Simulation summary

Formula	Symmetry	System	Method	Remark	Result
N(CH$_{3}$)$_{3}$ adsorbed on the Pt(111) surface	-	-	detailed balance with unit sticking on rev-vdW-DF2	this method missed its lab check on binding energies	log10 k$_{des}$(200 °C) in s⁻¹ 2.9; log10 k$_{des}$(300 °C) in s⁻¹ 5.3; log10 k$_{des}$(400 °C) in s⁻¹ 7.0
reaction HCl* → Cl* + H* on Al/Sc-terminated Al3Sc(111) precovered with 8.6 Cl per nm²	-	1.16 nm² cell	optB88-vdW//rev-vdW-DF2	not checked against measurements	ΔE$_{r}$ (each adsorbed species calculated separately) -1.40 eV
a-Ta$_{2}$O$_{5}$ (4.7 OH/nm²)	-	reaction Hf(NMe2)4 → HfC8H24N4(H2)* (in which the surface's O-H bond parts, with what it took from the surface in brackets; Hf(NMe2)4 = tetrakis(dimethylamido)hafnium) at a full inhibitor layer of bis(dimethylamino)dimethylsilane (bound by SiMe2(NMe2)2 + H* → SiC4H12N* + C2H7N; 3.1 per nm²), less one molecule per cell,, 1.27 nm² cell, gas at 10 Pa	transition-state theory on r2SCAN+rVV10	not checked against measurements; a lower path may exist; from a constrained structure, not a true saddle; one patch of a glass that a learned potential made; the slab has a lower form; with estimated vibrations	log10(net TOF / s⁻¹) at 150 °C, without competing reactions -7.2; log10(net TOF / s⁻¹) at 250 °C, without competing reactions -7.1; log10(net TOF / s⁻¹) at 350 °C, without competing reactions -7.1
CaPd$_{5}$	P6/mmm	-	r2SCAN + Boltzmann transport	this method missed its lab check	electron-phonon resistivity at 673 K along [100] 49.9 μΩ-cm; ρ$_{ph}$ along the c axis at 673 K 38.2 μΩ-cm; orientationally averaged phonon-limited resistivity at 673 K 45.3 μΩ-cm
free-standing single layer of 1T-SnS$_{2}$ with one adsorbed palladium atom	-	-	rev-vdW-DF2	such values missed their lab check	(+2/+1) charge transition level above the VBM -0.15 eV; (+2/+1) charge transition level below the CBM 1.63 eV; Fermi-level position of the +2/+1 charge-state transition, with the vacuum level as zero -7.09 eV; (+1/0) charge transition level above the VBM 0.37 eV; donor ionization energy (+1/0) 1.11 eV; Fermi-level position of the +1/0 charge-state transition, with the vacuum level as zero -6.57 eV
amorphous SiBCN with 8 at.% H (Si$_{28}$B$_{24}$N$_{54}$C$_{8}$H$_{10}$ model)	-	reaction Si-C + H2O → Si-OH + H-C of one molecule with one Si-C bond, at one 1.81 Å bond picked as typical, with the attacked Si bonded to 2 N and 2 C, and the leaving C to 2 B and 2 Si at angles of 81°, 104° and 132° to the bond	PBE0-D3(BJ) on r2SCAN+rVV10 geometries	not checked against measurements; the glass is a bond-switching model; this glass's gap and easiest reactions may be those of defects	energy of the pre-reaction complex relative to the gas-phase molecule and the bare glass -0.70 eV
4-atom Ta cluster on the bare m-HfO$_{2}$($\bar{1}$11) surface	-	lowest form found, unreacted with the surface	rev-vdW-DF2	the same calculation in r2SCAN+rVV10 missed its lab check; rests on an intact structure that is metastable against reacting with the surface	per-atom dissociation energy of the supported cluster into isolated adatoms 2.27 eV; dissociation energy for loss of one atom as an isolated adatom 2.79 eV; fragmentation energy into adsorbed clusters of 2 and 2 atoms 3.94 eV
layer of atomic N on the Al-terminated θ-CuAl2(001) surface	-	9.6 N atoms/nm²	RPBE on rescaled rev-vdW-DF2 geometries	the same calculation in rev-vdW-DF2 missed its lab check on pure metals; the layer reconstructs the surface, and other reconstructions may be lower; metastable, as a structure with another adatom moved lies lower	mean adsorption energy per N atom (N taken from gaseous NH3 minus 3/2 H2, negative if exothermic) -0.18 eV
HCOOH adsorbed on the amorphous SiO$_{2}$ surface carrying 4.1 OH per square nanometre	-	coverage 0.69 per nm², intact	rev-vdW-DF2//r2SCAN+rVV10	the same calculation in r2SCAN+rVV10 missed its lab check; one small patch, and a learned potential made the glass; the surface is metastable, as it has a lower form	ΔE$_{ads}$ (negative means binding) -0.84 eV
amorphous Si$_{40}$C$_{44}$H$_{60}$ (SiC:H, [H] = 42 at.%)	-	reaction Si-Si + H2O → Si-OH + H-Si of one molecule with one Si-Si bond, at one 2.4 Å bond picked for a low transition state, with the attacked Si bonded to 3 C and 1 Si, and the leaving Si to 3 C and 1 Si at angles of 96°, 101° and 118° to the bond, with the molecule beside it, before it reacts	r2SCAN+rVV10	the glass is a bond-switching model	distance between the attacked and leaving Si atoms 2.40 angstrom; distance between the attacked Si and the O of the molecule 4.24 angstrom; distance d(O–H) between the molecule's O and the H being transferred 0.97 angstrom; r(leaving Si···transferred H) 4.60 angstrom
organosilicate glass (SiCOH) with CH2 as a quarter of its bridges (modelled as Si32C16O48H32)	-	one HF molecule, at one cell's bottleneck, in a ring of 7 Si and 7 O atoms, centred 2.42 Å from the nearest atom of the undisturbed glass, closest contact H to O 1.59 Å	transition-state theory on r2SCAN+rVV10	not checked against measurements; the glass is a bond-switching model; may hold only below about 10^2 Pa; uncertain by an order of magnitude or more; a real film may be far more permeable	log₁₀[P/(mol m⁻¹ s⁻¹ Pa⁻¹)] (that cell, dilute gas, 25 °C) -12.4
NiCp(NO) adsorbed on Ni/Si-terminated NiSi(010) (axes b < a < c)	-	-	rev-vdW-DF2	-	d(Ni_ads–Si_surf), shortest 2.35 angstrom; minimum Ni-Ni bond length between adsorbate and surface 2.59 angstrom; d(N_ads–Si_surf), shortest 1.84 angstrom; d(N_ads–Ni_surf), shortest 2.01 angstrom; d(O_ads–Si_surf), shortest 1.73 angstrom; maximum Ni-C bond length within the adsorbate 2.17 angstrom
amorphous InGaZnO4 of low density (4.75 g/cm³)	-	Ga atom (neighbours O at 1.92, 1.94, 1.99 and 1.99 Å; H at 1.66 Å; nearest metal Zn at 2.71 Å; 1.66 Å from the defect) at an O vacancy holding one H (charge -1; as H on metal; the missing O was bonded to 1 In, 1 Ga and 2 Zn; nearest metals Zn at 1.7 Å, Ga at 2.0 Å, Zn at 2.3 Å, In at 2.5 Å and Zn at 3.2 Å)	HSE06 ΔSCF on r2SCAN geometries	not checked against measurements; a learned potential made the glass; it may ionize in a larger cell; metals trap two of the electrons, and in HSE06 such forms are almost never as stable as charge +1; without the cell's charged background, about 0.2 eV higher per unit of positive charge	gallium 2p core-level binding energy minus its mean value in the film without defects -0.20 eV
CuAl	C2/m	magnesium replacing aluminum, the 2d Al site, cell with β = 125°	r²SCAN	-	ΔV$_{rel}$, 240-site supercell 4.0 Å3; shortest defect–Cu distance 2.44 angstrom; Bader charge of the Mg defect atom 1.57 e
Ta_W with adjacent adsorbed H in monolayer 2H-WSe$_{2}$ without substrate	-	-	dielectric-dependent range-separated hybrid r2SCAN	the same atoms are lower as another defect; such values missed their lab check	acceptor ionization energy (0/-1) 2.23 eV; (0/-1) charge transition level below the CBM 0.35 eV; Fermi-level position of the 0/-1 charge-state transition, with the vacuum level as zero -3.54 eV; (-1/-2) charge transition level above the VBM 2.77 eV; (-1/-2) charge transition level below the CBM -0.19 eV; Fermi-level position of the -1/-2 charge-state transition, with the vacuum level as zero -3.00 eV
zinc-blende AlAs	F-43m	interstitial O, charge -2, no free-carrier scattering, 1e20 defects/cm³	r2SCAN + T-matrix and Boltzmann transport	this method missed its lab check on dopants that give free carriers; the defect's scattering is probably a little low	lattice thermal conductivity κ$_{L}$ at 300 K with the defect modeled as a massless force-constant perturbation 34.8 W/(m K)
2×1-reconstructed Si(100) slab with both atoms of every dimer singly Cl-terminated	-	C atom (in C2H6In; bonded to 3 H and In; one of 2 alike) of reacted InMe3 (split into C2H6ClIn (with Cl from the slab, with no bond to the surface) and CH3 (on Si)), coverage 0.85 per nm²	r2SCAN on r2SCAN+rVV10 geometries	other products may be lower	ground-state Bader charge of C -0.41 e; Bader charge on core-ionised C, counting the hole's positive charge -1.21 e; increase in the adsorbate's Bader electron population with the core hole (an overestimate of the charge transfer) 0.18
a-Al$_{2}$O$_{3}$ (7.2 OH/nm²)	-	reaction O-H* + MoCl5 → O-MoCl4* + HCl at a full inhibitor layer of pivalic acid (bound by tBuCOOH + OH* → C5H9O2* + H2O; 3.6 per nm²), less one molecule per cell,, 1.11 nm² cell, gas at 10 Pa	transition-state theory on rev-vdW-DF2//r2SCAN+rVV10	not checked against measurements; from a constrained structure, not a true saddle; one patch of a glass that a learned potential made; the slab has a lower form; the true top may be higher; with estimated vibrations	log10(net TOF / s⁻¹) at 250 °C, without competing reactions -7.0; log10(net TOF / s⁻¹) at 400 °C, without competing reactions -6.0; log10(net TOF / s⁻¹) at 550 °C, without competing reactions -5.3
isolated Cu adatom on a pseudomorphic Ru monolayer on Mo(110)	-	-	r2SCAN+rVV10	not checked against measurements; the added element's arrangement is assumed	activation energy for adatom hopping along the easiest direction 0.615 eV; exchange-mechanism migration barrier of the adatom at the surface 0.806 eV
rutile-type TiO$_{2}$ with 2 substitutional Y on the Ti sublattice and 1 vacancy on the O sublattice per 16-formula-unit cell	-	lowest arrangement found, stress-free, space group P1	r2SCAN+rVV10	not checked against measurements; the rutile cell is partly reconstructed; the rutile cell can't hold a distortion that may lower it	fraction of O character at the top of the valence band 0.98; normalised weight w_Ti at the conduction band edge 0.93; normalised weight w_O at the conduction band edge 0.06
a free-standing (001) film of 6 cation layers cut from polar orthorhombic (Pca21) ZrO2	-	polar axis c, with 1 × (Cl⁻ added on the positive face and H⁺ added on the negative face) per 27 Å² cell	r2SCAN+rVV10	not checked against measurements	effective coordination number CN_eff for cation plane 1, starting from the surface with positive polarization charge 5.5; effective coordination number CN_eff for cation plane 2, starting from the surface with positive polarization charge 7.1; effective coordination number CN_eff for cation plane 3, starting from the surface with positive polarization charge 6.8; effective coordination number CN_eff for cation plane 4, starting from the surface with positive polarization charge 6.8; effective coordination number CN_eff for cation plane 5, starting from the surface with positive polarization charge 6.6; effective coordination number CN_eff for cation plane 6, starting from the surface with positive polarization charge 5.7
gaseous GeCl2(NHMe2)	-	name: dichloro(dimethylamine)germanium	ωB97M-V//ωB97X-D3(BJ)	-	Ge 4p component of the MO hosting the attached electron after dissociation of the anion 90 %; Cl 3p component of the MO hosting the attached electron after dissociation of the anion 7 %; excess-electron orbital RMS radius, dissociated anion 1.9 angstrom
Ir	Fm-3m	interstitial C, under 1 bar each of CH4 and H2, if no compound forms	PBEsol on rescaled r2SCAN geometries	the same calculation in r2SCAN missed its lab check on heats of solution	log10 of the carbon solubility (atoms per host atom) at 100 °C -44.0; log10 of the carbon solubility (atoms per host atom) at 400 °C -22.1; log10 of the carbon solubility (atoms per host atom) at 800 °C -11.7
amorphous In-Ga-O with In:Ga = 1:5	-	Ga atom (neighbours O at 1.83, 1.84 and 1.85 Å; H at 1.63 Å; nearest metal Ga at 2.75 Å; 1.63 Å from the defect) at an O vacancy holding one H (charge +1; as H on metal; the missing O was bonded to 3 Ga; nearest metals Ga at 1.8 Å, Ga at 1.8 Å, Ga at 2.2 Å, Ga at 3.5 Å and Ga at 3.9 Å)	LAK ΔSCF on r2SCAN geometries	not checked against measurements; a learned potential made the glass; without the cell's charged background, about 0.2 eV higher per unit of positive charge	gallium 2p core-level binding energy minus its mean value in the film without defects 0.29 eV